At the r²SCAN level, CaSO4 (I-42m, #121) shows a net magnetization of 0.00 Bohr magnetons per atom.
According to r2SCAN+rVV10, Ba2ZnAsN (P21/m) has a net magnetization of 0.00 Bohr magnetons per atom.
At the r2SCAN+rVV10 level, BaCu2SeS (I4mm, #107) shows a net magnetization of 0.00 Bohr magnetons per atom.
According to r²SCAN, Mg5Cu3Sb5 (Imm2, #44) has a net magnetization of 0.00 Bohr magnetons per atom.
At the r²SCAN level, Ir2In2B (Immm, #71) shows a net magnetization of 0.00 Bohr magnetons per atom.
At the r²SCAN level, BaCu4As2 (R-3m, #166) shows a net magnetization of 0.00 Bohr magnetons per atom.
According to r²SCAN, LiAl3B2O8 (Pmc2_1, #26) has a net magnetization of 0.00 Bohr magnetons per atom.
According to r2SCAN+rVV10, Cs3ScICl5 (Cc, #9) has a net magnetization of 0.00 Bohr magnetons per atom.
According to r²SCAN, Tb2Ni3Ir (R-3m, #166) (remark: 4f moments left out) has a net magnetization of 0.00 Bohr magnetons per atom.
According to r²SCAN, Ac2PtAs (R-3m, #166) has a net magnetization of 0.00 Bohr magnetons per atom.
According to PBE, LuSi (Cmcm, #63) has a net magnetization of 0.00 Bohr magnetons per atom.
At the PBE level, CaNbN2 (R-3m, #166) shows a net magnetization of 0.00 Bohr magnetons per atom.